Calculated properties

SiO2(101) (α-cristobalite, 4.9 single silanols/nm²), reaction Zn-O-H* + ZrCl4 → Zn-O-ZrCl3* + HCl (next cycle's ligand exchange; following O-H* + ZnMe2 → O-ZnMe* + CH4 and then O-ZnMe* + H2O → O-Zn(OH)* + CH4; the grafted Zn is bonded to one O and one OH of the surface), 1.63 nm² cell / transition-state theory on r2SCAN+rVV10 (remark: this method missed its lab check on barriers; the products lie above the transition state) / log10 k for the surface reaction of the adsorbed reactant (k in s⁻¹, 100 °C) -1.6 / log10 k for the surface reaction of the adsorbed reactant (k in s⁻¹, 200 °C) 1.5 / log10 k for the surface reaction of the adsorbed reactant (k in s⁻¹, 300 °C) 3.6 / log10 k for the surface reaction of the adsorbed reactant (k in s⁻¹, 400 °C) 5.1